[DFT-HSE06] CuAgAl2S3Te [Pm]: computed E_gap = 1.2 eV
[N12] CaTiIrAl [F-43m, no. 216]: E_f = -0.4 eV atom⁻¹
[GFN1-xTB (tight binding)] Ag9Pt [Pmmm, no. 47]: softest optical mode frequency at q = 0 (negative if unstable) = 25.06 1/cm
[DFT-PBEsol] Pd5SnPb [P4/mmm, no. 123], -1% uniaxial deformation along [001]: volume per atom = 17 Å³ per atom
[DFT-PBEsol] GaAl4B3As8 [Cm, no. 8]: E_f = -0.1 eV atom⁻¹
[DFT-HSE06] ordered Sc0.5Ga0.5N [P3m1, no. 156], at 3 gigapascals: computed E_g (direct) = 3.491 eV
[MACE-MPA-0 (machine-learned potential)] RuNi2Si4 [R-3m, no. 166]: softest optical mode frequency at q = 0 (negative if unstable) = 103.3 1/cm
[BEEF-vdW] C20F18N4 [P-1, no. 2] (remark: doubtful): effective mass of electrons = 6.66 m_0
[DFT (LDA)] MgNa2SnSe4 [I-4, no. 82]: volume per atom = 27 Å³ per atom
[DFT-r2SCAN] C4Si [R3m, no. 160], -1.2% uniaxial deformation along [0001]: cell parameter a = 2.772 angstrom, length of lattice vector c = 33.83 angstrom, calculated density = 3.368 g/cm³, average nearest-neighbour interatomic distance = 1.600 angstrom, minimum first-shell distance around Si = 1.757 angstrom, distance from silicon to the furthest atom in its first coordination sphere = 1.868 angstrom
[DFT-r2SCAN] Sc6FeZn5 [Immm, no. 71]: E_f = -0.3 eV atom⁻¹
[DFT-HSE06] Ti3Co2Cu [P4/mmm, no. 123], [001], [100] shear strain component = +0.75%: near-Fermi-level density of states (DOS, window half-width ≈ 0.2 eV) = 0.846 states/eV per atom, strain energy = 4.661 meV/atom, stress in shear = 0.367 GPa
[PBEsol+D3(BJ)] In4Bi [P-3m1, no. 164]: volume per atom = 25 Å³ per atom
[MACE-MPA-0 (machine-learned potential)] LaNiNb2O7I [P4/mmm, no. 123]: softest optical mode frequency at q = 0 (negative if unstable) = -57.74 1/cm
[DFT-PBEsol] MgHgZnS3 [Imm2, no. 44]: harmonic mean of the directional hole effective masses = 0.381 m_0
[DFT-HSE06] ordered RbInAs0.75P0.25 [P1, no. 1], at the lattice parameters of K4In4As3P: average nearest-neighbour interatomic distance = 2.881 angstrom, mean bond length between the Rb site and its 4 nearest neighbours = 3.361 angstrom